Simulation summary

$\mathrm{Vac_{I}}^{×}$ in triclinic H$_{6}$CdI$_{2}$C$_{2}$N$_{2}$O$_{2}$ (space group No. 2) (30-atom cell) was studied in r2SCAN+rVV10, where its computed largest spacing between adjacent energy levels near the Fermi level equals 1.443 eV and its computed E$_{gap}$ (HOMO-LUMO) equals 0.643 eV.

The (111) surface of VRh3 (space group Pm-3m) (6.5 Å film) was studied in SevenNet-0 (machine-learned potential), where its E$_{surf}$ equals 2.11 J m-2.